Crystal & Space group & Functional & Compression modulus [GPa] \\
\hline
PtBiAs & P213 & DFT (r2SCAN) & 116 \\
Mn$_2$Pd$_4$InSb & R-3m, #166 & DFT (r2SCAN) & 135 \\
Sr$_2$ZnBi$_5$ & I4mm, #107 & r²SCAN+rVV10 & 26 \\
LaGaTe2 & P21/m & r²SCAN+rVV10 & 51 \\
V$_{12}$ZnSn$_3$ & Pmmm, #47 & DFT (r2SCAN) & 119 \\
TaRuGe & P-6m2, #187 & DFT (r2SCAN) & 237 \\
YRuGeSi & P21/m & DFT (r2SCAN) & 129 \\
Ti2FeRh & Fm-3m & DFT (r2SCAN) & 169 \\
Fe5Co3 & P4/mmm & DFT (r2SCAN) & 201 \\
CaNiAl2 & Cmcm & DFT (r2SCAN) & 64 \\
Mn$_2$ZnC & P6$_3$/mmc, #194 & DFT (r2SCAN) & 141 \\
Ca5Bi3F & I4/mcm & r²SCAN+rVV10 & 41 \\